Computed values

r2SCAN predicts that Si substituting for Hf at the (101) twin boundary in monoclinic HfO2 (substituting for Hf 3.3 Å from the boundary plane, charge 0, one solute atom per 0.82 nm²) (remark: not checked against measurements; the solute relaxes over 1 Å off that site) has a segregation energy relative to a substitutional site in bulk HfO2 (negative = favorable segregation) of -0.15 eV.
PBEsol on r2SCAN geometries predicts that Bi on N's site in Ta5N6 [P63/mcm] (remark: not checked against measurements) has an E_sol(Bi) vs. bulk Bi and N2 of 8.32 eV.
r2SCAN gives a Zn atom (bonded to 4 O; 2.20 Å from the defect) at interstitial H (charge -1; as a hydroxyl; nearest metals Zn at 2.2 Å, Zn at 2.4 Å, Ga at 2.4 Å, Zn at 2.7 Å and Zn at 2.8 Å) in amorphous oxide with a metal composition of In:Ga:Zn = 1:3:6 (remark: not checked against measurements; a learned potential made the glass; metals trap two of the electrons, and in HSE06 such forms are almost never as stable as charge +1; includes a lasting rearrangement of the glass; without the cell's charged background, about 0.2 eV higher per unit of positive charge; with the core hole its sign may differ) an initial-state contribution to the Zn 1s binding energy shift from the average over Zn atoms in the defect-free film of 0.26 eV and an initial-state Zn 1s core-level binding energy shift relative to the same atom in the defect-free structure of -0.03 eV.
LDA predicts that a ZrS2-supported SnSSe layer (S-Sn-Se bottom to top) in AbC CbA registry (stacking listed bottom to top, anions in uppercase, layers strained to a common in-plane lattice constant) (remark: not checked against measurements) has an energy referenced to the AbC AcB stacking order of 71.03 meV per unit cell, a vertical distance between the nearest atomic planes of adjacent layers of 3.438 Å and a dipole potential step (upper vacuum relative to lower vacuum) of 419.4 mV.
HSE06 predicts that the complex formed by an interstitial H atom and Ag on a lattice site in Si (most stable configuration of each charge state) (remark: the spin is unsure; it may have changed its form) has a Fermi level above EV at which the stable charge state changes between 0 and -1, for a hydrostatic volume change of +1.5% of 0.776 eV, a (0/-1) transition level above the valence band maximum under -2% biaxial (001) in-plane strain, for the lowest-energy orientation of 0.715 eV and a (0/-1) transition level above the valence band maximum under +2% biaxial (001) in-plane strain, for the lowest-energy orientation of 0.572 eV.
DD-PBE0 on HSE06 geometries gives the complex formed by an interstitial H atom and Ga substituting for Al in θ-Al2O3 (net charge 0, electron spin 1/2, host Al site with 4 bonds to O averaging 1.77 Å, symmetry close to C1) (remark: this charge is never the stable one) a combined contribution of all aluminum atoms to the net spin magnetisation of 0.04 electrons, a combined contribution of all gallium atoms to the net spin magnetisation of 0.03 electrons, a combined contribution of all hydrogen atoms to the net spin magnetisation of 0.52 electrons and a combined contribution of all oxygen atoms to the net spin magnetisation of 0.41 electrons.
r2SCAN predicts that an O vacancy occupied by a single H atom in a-SnO2 (Sn–H–Sn bridge in charge state -1, bonds of 1.82 and 2.24 Å, min. H···O separation 2.37 Å) (remark: a learned potential made the glass; this method's wavenumbers just missed their lab check) has a highest harmonic vibrational frequency of H of 1531 cm-1 and a QB(H) of -0.50 e.
BEEF-vdW on rev-vdW-DF2 geometries gives an ordered monolayer of the sulfonic acid C4H10O3S (R-SO3H → RSO3* + ½ H2, R = butyl) on bare Au(111) (4.58 molecules per nm², 1 per cell) (remark: this kind of calculation missed its lab check; such changes were mostly too negative; without the herringbone reconstruction) a change in work function after coating (Δφ) of -1.37 eV.
HSE06 at r2SCAN's lattice gives the complex formed by C substituting for O and Al substituting for Zr in HfZrO4 [Pc, no. 7] (polar orthorhombic phase, Hf and Zr in alternate (001) planes, charge +3, at a 3-fold site of O, C1 symmetry, local vibrational mode: the highest of 3) (remark: its lab check passed, but had no case like this) a ν_harm of 1415 cm-1.
HSE06 predicts that the complex formed by Zn substituting for Ga and Sn substituting for Ga in GaN (most stable configuration of each charge state) (remark: not checked against measurements) has a relaxation volume of the defect with charge 0 of 8.0 Å^3, a rate of change of formation energy with (001) in-plane biaxial tensile strain at charge 0 of -156 meV/%, a dE_f/dε for uniaxial stress ∥ [100] (ε > 0 in tension, q = 0, min. over orientations) of -54 meV/% and a rate of change of the formation energy with uniaxial-stress tensile strain along [100], q = 0, highest value over orientations of -53 meV/%.
r2SCAN+rVV10//rev-vdW-DF2 predicts that *MoOF4 → *MoF4 + *O on Mo(110) predosed with aluminum to 14.3 atoms nm⁻² (1.12 nm² of surface per periodic cell) (remark: the same calculation in rev-vdW-DF2 missed its lab check on clean surfaces' barriers; the barrier may be far too high, as the path may not begin at the reactant's lowest pose; the barrier may be far too high, as the top wasn't joined to the reactant; no saddle, as the path falls straight to the products) has a barrier along the proposed path, relative to the gas-phase reactant of -3.74 eV.
LAK on r2SCAN geometries gives an In atom (bonded to 5 O; 3.66 Å from the defect) at interstitial H (charge +1; as a hydroxyl; nearest metals Zn at 2.3 Å, In at 2.4 Å, In at 2.4 Å, In at 2.6 Å and In at 3.7 Å) in amorphous In-Zn-O with In:Zn = 5:1 (remark: such values missed their lab check, which had only other elements; a learned potential made the glass; the sign means little, as η is near 1) a ¹¹⁵In C_Q of 325 MHz.
PBE0-D3(BJ) on r2SCAN+rVV10 geometries predicts that the reaction Nb-O + H2S → Nb-SH + H-O of one molecule with one Nb-O bond in glassy Nb2O5 (one bond chosen as representative, 2.01 Å long, coordination 5 O at the attacked Nb and 2 Nb at the leaving O, angle at that O 141°) (remark: barely checked against measurements; a learned potential made the glass; other bonds change too; probably about 0.2 eV too low, to judge by coupled cluster on molecules; the search is unsure in glasses with a metal; includes the molecule's move from another atom, where it may react more easily; the attacked bond doesn't fully break) has a barrier to reaction from the molecule's energetically most favourable state beside the bond of 1.06 eV.
r2SCAN with semicore states predicts that the 36 Ga atoms in amorphous Ga-Zn-O with Ga:Zn = 1:1 (pristine, quenched model 7) (remark: such values missed their lab check; a learned potential made the glass) has a mean absolute ⁷¹Ga NQCC (C_Q) over all Ga nuclei of 18.0 MHz, an average magnitude of C_Q(⁷¹Ga) for the 31 Ga atoms bonded to 4 O of 18.0 MHz and an average magnitude of C_Q(⁷¹Ga) for the 4 Ga atoms bonded to 5 O of 18.9 MHz.
rev-vdW-DF2 predicts that the reaction Al(CH3)2* + RuCl4* → Al(CH3)2Cl* + RuCl3* on Al/Ru-terminated RuAl(110) has a breaking Ru-Cl bond distance at the TS of 2.81 Å, a transition-state Al–Cl distance for the bond being formed of 2.48 Å, an imaginary frequency of the transition state (magnitude, rigid slab) of 109 cm-1, a total net Bader charge of the adsorbed species in the TS geometry of -1.29 e and a ZPE correction to the forward barrier of -0.01 eV.
HSE06 gives interstitial O near the interface of Al2O3 on GaN(0001) (3.8 Å into the amorphous Al2O3 from interface 1, the Ga face, (0001), of GaN against Al2O3, bonded to 2 Al + 1 O at charge 0, bonded to 3 Al at charge -2) (remark: one site in one model; shallow levels aren't counted) a stable defect charge at EF − EV = 0, with EV that of GaN of 0.00 e and a favored charge state under n-type-limit conditions, EF = EC of GaN of -2 e.
optB88-vdW on rev-vdW-DF2 geometries gives an ordered monolayer of the sulfonic acid C6H6O3S (R-SO3H → RSO3* + H*, R = phenyl, H* on a surface anion) on clean RuO2(110) (coverage 2.55 molecules nm⁻², 1 per surface cell) (remark: not checked against measurements; r2SCAN+rVV10's magnetism here may be an artefact; without spin, though the layer may be magnetic) an energy change per molecule on reaction of the gas with the uncoated surface (negative if energy is released) of -3.63 eV.
TASK gives a single Si vacancy in the near-interface region of Si4O5N2 on (001)-oriented Si (3.3 Å into Si from interface 2, 4-fold Si-coordinated site) (remark: one site in one model; one charge is only metastable; includes a wider rearrangement of the stack; the carrier is trapped on other atoms nearby; its rebonding leaves an atom further out short of a bond; not converged with the cell's size; the same calculation in HSE06 missed its lab check) a trap energy ET − EV for the +2/+1 transition, referenced to the Si valence band of -0.46 eV.
rev-vdW-DF2 gives a two-layer slab of CdI2-type ZnBr2 stacked parallel as AbC BcA (registry given bottom first, anions in caps) (remark: not checked against measurements) an interlayer shear frequency ωS in the rigid-layer model of 12.9 cm-1 and an interlayer breathing mode frequency in the rigid-layer approximation of 28.3 cm-1.
r2SCAN predicts that Pd on a lattice site in diamond (C) (charge state +2) (remark: such values missed their lab check; one k-point can split like atoms by about 0.3 eV) has an initial-state EB(defective) − EB(pristine) for C 1s, averaged over 2 atoms 1.8 Å from the defect center of 2.12 eV, an initial-state EB(defective) − EB(pristine) for C 1s, averaged over 2 atoms 1.9 Å from the defect center of 2.13 eV and an initial-state EB(defective) − EB(pristine) for C 1s, averaged over 11 atoms 2.6 Å from the defect center of 1.77 eV.
HSE06 ΔSCF on r2SCAN+rVV10 geometries predicts that an N atom (bonded to 2 C and Si, and to Cu of the surface) of intact adsorbed SiMe2(NMe2)2 on bare Cu2O(111) (coverage 0.81 per nm²) (remark: its lab check passed, but had no case like this; another termination may be more stable; the surface is metastable, as it has a lower form) has a BE(N 1s) relative to E_vac of the surface prior to adsorption (single-line experimental calibration) of 404.98 eV.
ωB97X-D3(BJ) predicts that the exit-channel complex of the protolysis Pt(CH2CHCH2)2(g) + HBr(g) → Pt(CH2CHCH2)Br(g) + CH3CHCH2(g) (in the singlet electronic state) has an interatomic distance R(Pt-C) for the bond cleaved during the reaction of 2.18 Å, a Mayer bond order for the platinum–carbon bond that undergoes cleavage in the reaction of 1.06, an interatomic distance R(H-Br) for the bond cleaved during the reaction of 4.11 Å, a Mayer bond order for the hydrogen–bromine bond that undergoes cleavage in the reaction of 0.00, a platinum–bromine distance for the bond that the reaction forms of 2.46 Å and a Mayer bond order of the new Pt–Br bond made by the reaction of 0.72.
r2SCAN+rVV10 gives tetragonal P42/nmc HfO2 with Sc and W substituting 12.5% and 6.25% of the cations, respectively (fully relaxed Hf26Sc4W2O64 supercell, one special quasi-random structure) (remark: the tetragonal cell is distorted, and is tetragonal only on average) an average Bader charge per Sc atom of 2.14 e, an average Bader charge per Hf atom of 2.74 e, an average Bader charge per W atom of 3.13 e and an average Bader charge per O atom of -1.34 e.
DD-RSH-CAM predicts that Ga substituting for Mg in MgZn3Se4 [P-43m, no. 215] (chemically ordered alloy) (remark: a lower state may be missing; a charge may not be stable; this method missed its lab check) has a (+1/-1) transition level above the valence band of 3.27 eV and a (+1/-1) transition level below the conduction band of 0.10 eV.
HSE06 gives an N vacancy near the interface of SiO2 on Si3N4 (model 2) (a-SiO2 side, 0.4 Å from interface 2, site with 3 Si nearest neighbors) (remark: one site in one model; a metastable level; the defect moves or rebonds away from this site; this method missed its lab check) a (0/-1) charge transition level above the a-Si3N4 VBM of 1.94 eV, a CTL (0/-1) depth below the a-Si3N4 CBM of 2.50 eV, a (0/-1) charge transition level above the a-SiO2 VBM of 4.57 eV and a CTL (0/-1) depth below the a-SiO2 CBM of 2.90 eV.
r2SCAN+rVV10//rev-vdW-DF2 gives TiF2(ads) → TiF(ads) + F(ads) on Al3Ti(110) (Al termination, C precoverage 10.7 nm⁻²) (1.4 nm² of surface per periodic cell) (remark: the same calculation in rev-vdW-DF2 missed its lab check on clean surfaces' barriers; the surface itself rearranges; the layer rearranges into a lower form than its reference; an adsorbed state may be short-lived; the layer has a lower arrangement that the search missed; the saddle has no imaginary mode on a rigid slab; counts from the reactant's rearranged layer; the top may be too high, as its layer is in a higher form than the reactant's; may include a further rebuilding of the surface; the saddle is mainly another motion than the bond's breaking) a forward barrier Ea,fwd, referenced to the adsorbed reactant of 0.77 eV.
r2SCAN+rVV10 predicts that the reaction AlCH3(g) + H* → AlH(CH3)* (insertion in a surface bond) at a surface N atom on hydrogen-covered AlN(000-1) (0.75 ML H (per top-layer atom), cell area 1.00 nm²) (remark: charges from the smooth valence density) has a total Bader charge of the atoms that came from the gas, at the transition state of 0.87 e and a total atomic charge from Bader analysis of the atoms that came from the gas, products adsorbed of 1.55 e.
HSE06 ΔSCF on r2SCAN geometries gives the complex formed by an As vacancy and Be substituting for Ga in GaAs (charge 0, atom: Ga with 3 As at 2.50 to 2.62 Å and 1 Ga at 2.94 Å, 2.0 Å from the defect) (remark: such values missed their lab check, which had only other elements; one k-point can split like atoms by about 0.3 eV) a Ga 2p XPS chemical shift relative to the defect-free host of -0.13 eV.
r2SCAN predicts that Al3Sc [Pm-3m, no. 221] (L12 phase, under P = 4 GPa, tensile loading along [111], remaining stress components relaxed, stress and strain referred to the hydrostatically compressed state) has a strain enthalpy at 15% tensile strain of 178.4 meV/atom.
harmonic transition-state theory on RPBE//rev-vdW-DF2 gives the splitting of surface-bound WOF4 into adsorbed WOF3 and one fluorine adatom on the silicon-terminated (112) face of tetragonal WSi2 precovered with 5.6 iodine atoms per square nanometer (1.24 nm² of surface per periodic cell) (remark: the surface itself rearranges; the layer has a lower arrangement that the search missed; the layer rearranges into a higher form than its reference, and a lower one may exist; may include a further rebuilding of the surface; may be too fast, as any rise to the separated fragments isn't counted; the reactant is unbound in this method, so this means little) a base-10 logarithm of the forward reaction rate constant in s⁻¹ at 200 °C of -6.0, a base-10 logarithm of the forward reaction rate constant in s⁻¹ at 300 °C of -2.8 and a base-10 logarithm of the forward reaction rate constant in s⁻¹ at 400 °C of -0.6.
r2SCAN+rVV10 gives CO adsorbed on bare Ru(10-10) (coverage 1.09 per nm², intact) a deformation energy of the substrate of 0.07 eV, a distortion energy of the adsorbate, E_dist,ads of 0.04 eV, an adsorbate-slab interaction energy, excluding deformation energies of -2.45 eV, a change in nonlocal dispersion energy on adsorption of -0.14 eV, a change in vibrational zero-point energy (ZPE) due to adsorption of 0.07 eV and a highest adsorbate harmonic frequency of 1991 cm-1.
rev-vdW-DF2//r2SCAN+rVV10 predicts that the reaction N-H* + N-Zr(NMe2)3* → (N)2Zr(NMe2)2* + HNMe2 (later ligand exchange; following N-H* + Zr(NMe2)4 → N-Zr(NMe2)3* + HNMe2; the grafted Zr is bonded to one NH and one NH2 of the surface) on β-Si3N4(0001) terminated with 6.0 NH2 and 6.0 NH groups per nm² (calculated in a cell of 1.50 square nanometers) (remark: r2SCAN+rVV10 missed its lab check on barriers; may be largely strain) has an activation energy of 0.62 eV, a backward activation energy from the adsorbed product complex of 0.62 eV and a maximum rise in energy from any state to a later one on the full reaction and desorption profile of 0.65 eV.